Calculated properties

cubic GdNaCs<sub>2</sub>F<sub>6</sub> (Fm-3m) by r²SCAN -> cell volume per atom 19 A^3/atom
orthorhombic RhMg<sub>2</sub>La (Cmcm) by r²SCAN -> cell volume per atom 23 A^3/atom
monoclinic RuTlKCl<sub>6</sub> (C2) by r2SCAN+rVV10 -> cell volume per atom 30 A^3/atom
AgCdScCl6 (P-31c, trigonal) by r2SCAN+rVV10 -> cell volume per atom 24 A^3/atom
monoclinic Sn<sub>4</sub>Ag<sub>3</sub> (C2/m) by r²SCAN -> cell volume per atom 24 A^3/atom
orthorhombic Pd<sub>3</sub>CoFe<sub>2</sub> (Cmmm) by r²SCAN -> cell volume per atom 14 A^3/atom
monoclinic Bi<sub>2</sub>RhTi<sub>8</sub> (C2/m) by r²SCAN -> cell volume per atom 18 A^3/atom
Y2Ru2Si (C2/c) by r²SCAN -> cell volume per atom 20 A^3/atom
triclinic Mn<sub>3</sub>P<sub>4</sub>O<sub>14</sub> (P-1) by r2SCAN+U -> cell volume per atom 13 A^3/atom
tetragonal AlMg (I4<sub>1</sub>/a) by r²SCAN -> cell volume per atom 20 A^3/atom
Ca2Ru2Al (Immm) by r²SCAN -> cell volume per atom 21 A^3/atom
monoclinic SnAgBr<sub>3</sub> (P2<sub>1</sub>/m) by r2SCAN+rVV10 -> cell volume per atom 29 A^3/atom